Computed values

We ran HSE06//r²SCAN+rVV10 on the removal of one surface atom as SiBr2(g) on initially bare Si(111), with adatoms and rest atoms (2×2), after adsorbing 5.2 Br per nm² (1.53 nm² cell) (remark: not checked against measurements; a rebuilt layer, which a real surface needn't reach; an upper bound) and found that its energy cost of removal at the easiest site found, with any ligands abstracted from the surface is 2.84 eV.
When the removal of one surface atom as W(g) on Br-adsorbed W(110) (θ = 3.5 Br/nm², initially adsorbate-free surface) (simulation cell with a 0.85 nm² cross-section parallel to the surface) is calculated with rev-vdW-DF2//r²SCAN+rVV10 (remark: not checked against measurements; an upper bound), the energy cost of removal at the easiest site found, with any ligands abstracted from the surface is 9.89 eV.